At the PET-MAD-S 1.6 (machine-learned potential) level, MgZnSe2 (magnesium zinc selenide) in Cm (-0.8% (100) biaxial strain) shows a mean atomic volume of 24.3 Å³ per atom.